First-principles data

amorphous InGaZnO_x (In/Ga/Zn molar ratio 2/1/1), In atom (bonded to 5 O and 1 H; to 6 O without the defect; 1.93 Å from the defect) at an O vacancy holding two H (charge 0; as two H on metals; the missing O was bonded to 3 In; nearest metals In at 1.9 Å, In at 2.1 Å, In at 2.3 Å, In at 3.1 Å and Ga at 3.4 Å); DFT (r2SCAN) (remark: not checked against measurements; a learned potential made the glass; with the core hole its sign may differ); initial-state In 1s core-level shift (CLS) from the mean In binding energy in the defect-free film -0.12 eV; initial-state In 1s core-level binding energy shift relative to the same atom in the defect-free structure 0.61 eV
amorphous InGaZnO_x (In/Ga/Zn molar ratio 4/1/1), In atom (bonded to 5 O; 3.12 Å from the defect) at interstitial H (charge -1; as H on metal; nearest metals Zn at 1.7 Å, In at 1.9 Å, In at 3.1 Å, Zn at 3.2 Å and In at 3.2 Å); DFT (r2SCAN) (remark: not checked against measurements; a learned potential made the glass; usually not the lowest form at this charge; without the cell's charged background, about 0.2 eV higher per unit of positive charge; with the core hole its sign may differ); initial-state In 1s core-level shift (CLS) from the mean In binding energy in the defect-free film -0.19 eV; initial-state In 1s core-level binding energy shift relative to the same atom in the defect-free structure 0.19 eV
amorphous indium gallium oxide with an atomic In:Ga ratio of 2:1, In atom (bonded to 6 O; 3.34 Å from the defect) at interstitial H (charge -1; as H on metal; nearest metals In at 1.9 Å, In at 1.9 Å, Ga at 2.3 Å, In at 3.2 Å and Ga at 3.3 Å); DFT (r2SCAN) (remark: not checked against measurements; a learned potential made the glass; usually not the lowest form at this charge; without the cell's charged background, about 0.2 eV higher per unit of positive charge; with the core hole its sign may differ); initial-state In 1s core-level shift (CLS) from the mean In binding energy in the defect-free film -0.16 eV; initial-state In 1s core-level binding energy shift relative to the same atom in the defect-free structure 0.07 eV
amorphous InGaZnO_x (In/Ga/Zn molar ratio 1/4/1), In atom (bonded to 5 O; 2.41 Å from the defect) at interstitial H (charge -1; as a hydroxyl; nearest metals Ga at 2.4 Å, In at 2.4 Å, Ga at 2.5 Å, Zn at 2.6 Å and Ga at 2.7 Å); DFT (r2SCAN) (remark: not checked against measurements; a learned potential made the glass; metals trap two of the electrons, and in HSE06 such forms are almost never as stable as charge +1; without the cell's charged background, about 0.2 eV higher per unit of positive charge; with the core hole its sign may differ); initial-state In 1s core-level shift (CLS) from the mean In binding energy in the defect-free film -0.28 eV; initial-state In 1s core-level binding energy shift relative to the same atom in the defect-free structure 0.07 eV
amorphous InGaZnO_x (In/Ga/Zn molar ratio 2/1/3), In atom (bonded to 6 O; to 5 O without the defect; 2.72 Å from the defect) at interstitial H (charge -1; as a hydroxyl; nearest metals Zn at 2.5 Å, Zn at 2.6 Å, Zn at 2.6 Å, Ga at 2.7 Å and In at 2.7 Å); DFT (r2SCAN) (remark: not checked against measurements; a learned potential made the glass; it may ionize in a larger cell; metals trap two of the electrons, and in HSE06 such forms are almost never as stable as charge +1; without the cell's charged background, about 0.2 eV higher per unit of positive charge; with the core hole its sign may differ); initial-state In 1s core-level shift (CLS) from the mean In binding energy in the defect-free film 0.08 eV; initial-state In 1s core-level binding energy shift relative to the same atom in the defect-free structure 0.05 eV
amorphous indium zinc oxide with an atomic In:Zn ratio of 2:1, In atom (bonded to 5 O; to 6 O without the defect; 2.98 Å from the defect) at interstitial H (charge -1; as H on metal; nearest metals In at 1.8 Å, In at 1.9 Å, Zn at 2.9 Å, In at 3.0 Å and In at 3.2 Å); DFT (r2SCAN) (remark: not checked against measurements; a learned potential made the glass; usually not the lowest form at this charge; without the cell's charged background, about 0.2 eV higher per unit of positive charge; with the core hole its sign may differ); initial-state In 1s core-level shift (CLS) from the mean In binding energy in the defect-free film 0.25 eV; initial-state In 1s core-level binding energy shift relative to the same atom in the defect-free structure 0.13 eV
amorphous indium zinc oxide with an atomic In:Zn ratio of 5:1, In atom (bonded to 4 O; 3.60 Å from the defect) at an O vacancy holding two H (charge +2; as one H on metal and a hydroxyl; the missing O was bonded to 3 In; nearest metals In at 2.0 Å, In at 2.1 Å, In at 2.3 Å, Zn at 3.4 Å and In at 3.6 Å); DFT (r2SCAN) (remark: not checked against measurements; a learned potential made the glass; without the cell's charged background, about 0.2 eV higher per unit of positive charge; with the core hole its sign may differ); initial-state In 1s core-level shift (CLS) from the mean In binding energy in the defect-free film 0.51 eV; initial-state In 1s core-level binding energy shift relative to the same atom in the defect-free structure 0.15 eV
amorphous InGaZnO_x (In/Ga/Zn molar ratio 2/3/1), In atom (bonded to 6 O; 3.77 Å from the defect) at an O vacancy (charge 0; the missing O was bonded to 2 In, 1 Ga and 1 Zn; nearest metals Zn at 1.4 Å, In at 1.8 Å, In at 2.3 Å, Ga at 2.7 Å and Ga at 3.8 Å); DFT (r2SCAN) (remark: not checked against measurements; a learned potential made the glass; with the core hole its sign may differ); initial-state In 1s core-level shift (CLS) from the mean In binding energy in the defect-free film -0.18 eV; initial-state In 1s core-level binding energy shift relative to the same atom in the defect-free structure 0.04 eV
amorphous In-Ga-Zn oxide (In:Ga:Zn = 1:1:2), In atom (bonded to 6 O; 3.74 Å from the defect) at an O vacancy (charge 0; the missing O was bonded to 1 In, 1 Ga and 2 Zn; nearest metals Zn at 1.8 Å, In at 1.9 Å, Zn at 1.9 Å, Ga at 2.5 Å and Zn at 3.4 Å); DFT (r2SCAN) (remark: not checked against measurements; a learned potential made the glass; with the core hole its sign may differ); initial-state In 1s core-level shift (CLS) from the mean In binding energy in the defect-free film -0.07 eV; initial-state In 1s core-level binding energy shift relative to the same atom in the defect-free structure 0.09 eV
amorphous In-Ga oxide (In:Ga = 1:2), In atom (bonded to 6 O; to 5 O without the defect; 3.40 Å from the defect) at an O vacancy holding one H (charge -1; as H on metal; the missing O was bonded to 3 Ga; nearest metals Ga at 2.0 Å, Ga at 2.0 Å, Ga at 2.6 Å, In at 3.2 Å and Ga at 3.3 Å); DFT (r2SCAN) (remark: not checked against measurements; a learned potential made the glass; metals trap two of the electrons, and in HSE06 such forms are almost never as stable as charge +1; without the cell's charged background, about 0.2 eV higher per unit of positive charge; with the core hole its sign may differ); initial-state In 1s core-level shift (CLS) from the mean In binding energy in the defect-free film -0.48 eV; initial-state In 1s core-level binding energy shift relative to the same atom in the defect-free structure -0.15 eV
amorphous InGaZnO_x (In/Ga/Zn molar ratio 5/1/3), In atom (bonded to 5 O; to 6 O without the defect; 2.34 Å from the defect) at an O vacancy (charge 0; the missing O was bonded to 2 In and 2 Zn; nearest metals Zn at 1.6 Å, Zn at 1.7 Å, In at 2.0 Å, In at 2.3 Å and Ga at 3.3 Å); DFT (r2SCAN) (remark: not checked against measurements; a learned potential made the glass; the structure isn't a minimum in HSE06; with the core hole its sign may differ); initial-state In 1s core-level shift (CLS) from the mean In binding energy in the defect-free film 0.43 eV; initial-state In 1s core-level binding energy shift relative to the same atom in the defect-free structure 0.30 eV
amorphous indium gallium oxide with an atomic In:Ga ratio of 1:1, In atom (bonded to 5 O; 2.55 Å from the defect) at interstitial H (charge +1; as a hydroxyl; nearest metals Ga at 2.4 Å, Ga at 2.5 Å, In at 2.6 Å, In at 2.6 Å and In at 2.7 Å); DFT (r2SCAN) (remark: not checked against measurements; a learned potential made the glass; without the cell's charged background, about 0.2 eV higher per unit of positive charge; with the core hole its sign may differ); initial-state In 1s core-level shift (CLS) from the mean In binding energy in the defect-free film -0.11 eV; initial-state In 1s core-level binding energy shift relative to the same atom in the defect-free structure 0.23 eV
am-In₂O₃, In atom (bonded to 5 O; 3.65 Å from the defect) at an O vacancy with one H 2.1 Å away (charge -1; as H on metal; the missing O was bonded to 3 In; the metals nearest to the vacant site are In at 1.6 Å, In at 1.8 Å, In at 2.1 Å, In at 3.6 Å and In at 3.8 Å); DFT (r2SCAN) (remark: not checked against measurements; a learned potential made the glass; it may ionize in a larger cell; metals trap two of the electrons, and in HSE06 such forms are almost never as stable as charge +1; without the cell's charged background, about 0.2 eV higher per unit of positive charge; with the core hole its sign may differ); initial-state In 1s core-level shift (CLS) from the mean In binding energy in the defect-free film -0.12 eV; initial-state In 1s core-level binding energy shift relative to the same atom in the defect-free structure 0.01 eV
amorphous InGaZnO_x (In/Ga/Zn molar ratio 3/1/1), In atom (bonded to 6 O; 3.12 Å from the defect) at an O vacancy holding two H (charge 0; as two H on metals; the missing O was bonded to 1 In and 2 Ga; nearest metals Ga at 2.0 Å, Ga at 2.2 Å, In at 2.7 Å, In at 3.4 Å and In at 3.6 Å); DFT (r2SCAN) (remark: not checked against measurements; a learned potential made the glass; with the core hole its sign may differ); initial-state In 1s core-level shift (CLS) from the mean In binding energy in the defect-free film 0.24 eV; initial-state In 1s core-level binding energy shift relative to the same atom in the defect-free structure 0.28 eV
amorphous indium zinc oxide with an atomic In:Zn ratio of 1:2, In atom (bonded to 5 O; 3.91 Å from the defect) at interstitial H (charge -1; as H on metal; nearest metals Zn at 1.6 Å, In at 1.8 Å, Zn at 2.3 Å, Zn at 3.3 Å and In at 3.4 Å); DFT (r2SCAN) (remark: not checked against measurements; a learned potential made the glass; usually not the lowest form at this charge; without the cell's charged background, about 0.2 eV higher per unit of positive charge; with the core hole its sign may differ); initial-state In 1s core-level shift (CLS) from the mean In binding energy in the defect-free film 0.19 eV; initial-state In 1s core-level binding energy shift relative to the same atom in the defect-free structure -0.02 eV
amorphous InGaZnO_x (In/Ga/Zn molar ratio 5/1/6), In atom (bonded to 6 O; 3.74 Å from the defect) at an O vacancy holding one H (charge -1; as H on metal; the missing O was bonded to 4 In; nearest metals In at 1.5 Å, In at 2.1 Å, In at 2.2 Å, In at 2.5 Å and Zn at 3.7 Å); DFT (r2SCAN) (remark: not checked against measurements; a learned potential made the glass; it may ionize in a larger cell; metals trap two of the electrons, and in HSE06 such forms are almost never as stable as charge +1; without the cell's charged background, about 0.2 eV higher per unit of positive charge; with the core hole its sign may differ); initial-state In 1s core-level shift (CLS) from the mean In binding energy in the defect-free film -0.42 eV; initial-state In 1s core-level binding energy shift relative to the same atom in the defect-free structure -0.10 eV
amorphous InGaZnO4 of low density (5.24 g/cm³), In atom (bonded to 4 O and 1 H; to 5 O without the defect; 1.84 Å from the defect) at an O vacancy holding two H (charge 0; as two H on metals; the missing O was bonded to 1 In, 1 Ga and 1 Zn; nearest metals Ga at 1.7 Å, Zn at 2.0 Å, In at 2.6 Å, Zn at 3.0 Å and In at 3.6 Å); DFT (r2SCAN) (remark: not checked against measurements; a learned potential made the glass; includes a lasting rearrangement of the glass; with the core hole its sign may differ); initial-state In 1s core-level shift (CLS) from the mean In binding energy in the defect-free film 0.10 eV; initial-state In 1s core-level binding energy shift relative to the same atom in the defect-free structure 0.38 eV
amorphous indium gallium oxide with an atomic In:Ga ratio of 3:1, In atom (neighbours O at 2.06, 2.08, 2.09, 2.16 and 2.19 Å; nearest metal In at 3.13 Å; 2.45 Å from the defect) at an O vacancy (charge +2; the missing O was bonded to 3 In; nearest metals In at 2.4 Å, In at 2.6 Å, In at 2.8 Å, In at 2.8 Å and Ga at 2.9 Å); DFT (r2SCAN) (remark: not checked against measurements; a learned potential made the glass; without the cell's charged background, about 0.2 eV higher per unit of positive charge; with the core hole its sign may differ); initial-state In 1s core-level shift (CLS) from the mean In binding energy in the defect-free film 0.19 eV; initial-state In 1s core-level binding energy shift relative to the same atom in the defect-free structure 0.52 eV
amorphous indium zinc oxide with an atomic In:Zn ratio of 1:3, In atom (bonded to 5 O; 3.56 Å from the defect) at an O vacancy holding one H (charge -1; as H on metal; the missing O was bonded to 1 In and 3 Zn; nearest metals Zn at 1.3 Å, In at 2.0 Å, Zn at 2.1 Å, Zn at 2.3 Å and Zn at 3.1 Å); DFT (r2SCAN) (remark: not checked against measurements; a learned potential made the glass; it may ionize in a larger cell; metals trap two of the electrons, and in HSE06 such forms are almost never as stable as charge +1; without the cell's charged background, about 0.2 eV higher per unit of positive charge; with the core hole its sign may differ); initial-state In 1s core-level shift (CLS) from the mean In binding energy in the defect-free film -0.04 eV; initial-state In 1s core-level binding energy shift relative to the same atom in the defect-free structure 0.07 eV
amorphous InGaZnO_x (In/Ga/Zn molar ratio 10/1/1), In atom (bonded to 6 O; 2.99 Å from the defect) at interstitial H (charge +1; as a hydroxyl; nearest metals In at 2.8 Å, In at 2.9 Å, In at 2.9 Å, In at 3.0 Å and In at 3.0 Å); DFT (r2SCAN) (remark: not checked against measurements; a learned potential made the glass; includes a lasting rearrangement of the glass; without the cell's charged background, about 0.2 eV higher per unit of positive charge; with the core hole its sign may differ); initial-state In 1s core-level shift (CLS) from the mean In binding energy in the defect-free film -0.01 eV; initial-state In 1s core-level binding energy shift relative to the same atom in the defect-free structure -0.17 eV
amorphous InGaZnO_x (In/Ga/Zn molar ratio 2/1/2), In atom (with a share of the trapped electrons; neighbours O at 2.09, 2.12, 2.19 and 2.22 Å; nearest metal In at 2.87 Å; 4.29 Å from the defect) at interstitial H (charge -1; as a hydroxyl; nearest metals Zn at 2.5 Å, In at 2.8 Å, In at 3.0 Å, In at 3.1 Å and Zn at 3.2 Å); DFT (r2SCAN) (remark: not checked against measurements; a learned potential made the glass; metals trap two of the electrons, and in HSE06 such forms are almost never as stable as charge +1; without the cell's charged background, about 0.2 eV higher per unit of positive charge; with the core hole its sign may differ); initial-state In 1s core-level shift (CLS) from the mean In binding energy in the defect-free film 0.02 eV; initial-state In 1s core-level binding energy shift relative to the same atom in the defect-free structure 0.00 eV